Calculated properties

## La4Sr3BaN4Se4 in P1
SOGGA results
remark: doubtful: it includes the strain energy of another functional's geometry
mixing enthalpy with respect to Pca21 BaLaNSe and Pca21 SrLaNSe: 9.883 meV/atom